| Compound | Symmetry | Theory | Result |
|---|---|---|---|
| Ir2Ni | P-3m1 | DFT-r2SCAN | mean spins with what they induce (Ni) 0.69 μB |
| Sr2MnTaO6 | I4/mmm | r2SCAN+U | mean spins with what they induce (Mn) 4 μB |
| CoRuZnSn | F-43m | DFT-r2SCAN | mean spins with what they induce (Co) 0.72 μB |
| GaNd3NiS7 | P6_3 | DFT-r2SCAN | mean spins with what they induce (Ni) 2 μB |
| F6HgPdTl2 | Fm-3m | DFT-r2SCAN | mean spins with what they induce (Pd) 2 μB |
| Ca6LaSr | C2/m | DFT-r2SCAN | mean spins with what they induce (La) 2.73 μB |
| Rb3NiO3 | C2/m | r2SCAN+U | mean spins with what they induce (Ni) 3 μB |
| O4Rb2Tc | Pnma | DFT-r2SCAN | mean spins with what they induce (Tc) 1 μB |
| O4PdScZn | C2/c | DFT-r2SCAN | mean spins with what they induce (Pd) 1 μB |
| EuPt2Si2 | P4/nmm | r2SCAN+U | mean spins with what they induce (Eu) 7.1 μB |
| Cl6RhTl2 | R-3 | DFT-r2SCAN | mean spins with what they induce (Rh) 0.83 μB |
| MgCoMnO4 | P2/m | r2SCAN+U | mean spins with what they induce (Co) 3 μB; mean spins with what they induce (Mn) 3 μB |